Calculated properties

When the reaction O3* → O2* + O* on Ir(211) precovered with 1.8 CH2CHCH2 per nm² (1.09 nm² cell) is calculated with RPBE//rev-vdW-DF2 (remark: no saddle, as the path falls straight to the products), the energy of the proposed path's top above the separately adsorbed products is 2.77 eV and the energy of the proposed path's top relative to the gas-phase reactant is -2.78 eV.
We ran RPBE//rev-vdW-DF2 on O3(ads) → O2(ads) + O(ads) on MeCp-covered Ru(0001) (1.9 MeCp/nm²) (surface cell area 1.59 nm²) (remark: an adsorbed state may be short-lived; no saddle, as the path falls straight to the products; a reactant or product has no intact minimum) and found that its energy of the proposed path's top above the separately adsorbed products is 2.91 eV.
We ran r2SCAN+rVV10//rev-vdW-DF2 on the dissociation of adsorbed N2O into adsorbed N2 and O on N(CH3)2-precovered Mo(110) (4.5 N(CH3)2 per nm²) (surface cell area 1.12 nm²) (remark: the same calculation in rev-vdW-DF2 missed its lab check on clean surfaces' barriers; the barrier may be far too high, as the path may not begin at the reactant's lowest pose; the barrier may be far too high, as the top wasn't joined to the reactant; no saddle, as the path falls straight to the products) and found that its energy of the proposed path's top above the separately adsorbed products is 3.92 eV.
We ran r2SCAN+rVV10//rev-vdW-DF2 on WO2* → WO* + O* on Si-terminated tetragonal WSi2(112) with 12.1 O/nm² preadsorbed (surface cell area 1.24 nm²) (remark: the same calculation in rev-vdW-DF2 missed its lab check on clean surfaces' barriers; the surface itself rearranges; the layer rearranges into a higher form than its reference, and a lower one may exist; may include a further rebuilding of the surface; no saddle, and the path may rise further) and found that its energy of the proposed path's top above the separately adsorbed products is 0.54 eV.